Simulation summary

We ran LDA on AlB3N2As2 (Pmm2) and found that its theoretical min. direct gap is 0.992 eV. When trigonal CdZnS₂ (#156) (at 6 GPa) is calculated with r2SCAN+SOC, the hole conductivity effective mass (directional harmonic mean) is 0.587 m0. We ran LDA on rorisite (CaFCl) (#129) (on the lattice of SrFCl) and found that its stiffness matrix element C11 is 65.20 GPa, its stiffness matrix element C12 is 10.45 GPa, its stiffness matrix element C13 is 21.96 GPa, its stiffness matrix element C33 is 10.47 GPa and its stiffness matrix element C44 is 15.90 GPa. We ran SevenNet-0 (machine-learned potential) on hexagonal LiGa₂ (#191) and found that its Hill shear modulus is 9.50 GPa, its E_VRH is 26.46 GPa, its stiffness matrix element C11 is 64.83 GPa, its stiffness matrix element C12 is 45.86 GPa, its stiffness matrix element C13 is 28.04 GPa and its stiffness matrix element C33 is 47.92 GPa. When rutile TiO2 (P42/mnm) (+3.6% biaxial strain in the (001) plane, other dimensions held) is calculated with SevenNet-0 (machine-learned potential), the strain-induced change in total energy is 31.32 meV atom⁻¹ and the mean in-plane stress σ∥ (positive = tensile) is 11.51 GPa. We ran LDA on HfZrO4 (I41/a) and found that its theoretical min. direct gap is 4.298 eV. When rhombohedral In₂Al₂O₃S₃ (#146) (at 15 GPa) is calculated with r²SCAN, the density of states within about 0.2 eV of the Fermi energy is 0.142 states/eV per atom. We ran GGA-PBEsol on rhombohedral MgZnO₂ (#160) and found that its volume is 11.9 Å³/atom. We ran MACE-MPA-0 (machine-learned potential) on cubic NbOs₂Al (#225) and found that its formation enthalpy is -0.45 eV atom⁻¹. We ran GGA-PBEsol on monoclinic LiCuCo₂O₄ (#12) and found that its ⟨dNN⟩ (Cu site, 6-fold coordination) is 2.500 Å. When tetragonal Li₂CrF₆ (#136) is calculated with MACE-MPA-0 (machine-learned potential), the Hill shear modulus is 29.47 GPa, the E_VRH is 73.58 GPa, the stiffness matrix element C11 is 78.52 GPa, the stiffness matrix element C12 is 37.58 GPa, the stiffness matrix element C13 is 23.34 GPa and the stiffness matrix element C33 is 114.9 GPa. When tetragonal HfZrGeSiS₈ (#82) is calculated with GGA-PBE (remark: doubtful: the gap is so narrow that the bands may be inverted), the electron effective mass m* is 0.32 m0. We ran GGA-PBEsol on hexagonal TiCo₆Ge₆ (#191) (-2.4% biaxial strain in the (11-20) plane) and found that its density of states within about 0.4 eV of the Fermi energy is 0.737 states/eV per atom and its mean in-plane stress σ∥ (positive = tensile) is -11.42 GPa. When GeSn3 (P-4m2) is calculated with PET-MAD-S 1.6 (machine-learned potential), the Hill shear modulus is 20.39 GPa, the E_VRH is 52.97 GPa, the stiffness matrix element C11 is 74.99 GPa, the stiffness matrix element C12 is 22.74 GPa, the stiffness matrix element C13 is 34.69 GPa and the stiffness matrix element C33 is 61.56 GPa. When orthorhombic Cu₆SnGa (#25) is calculated with GGA-PBEsol, the volume is 13.0 Å³/atom. When PbMgS2 (I4/mcm) is calculated with GGA-PBE, the formation enthalpy is -0.83 eV atom⁻¹.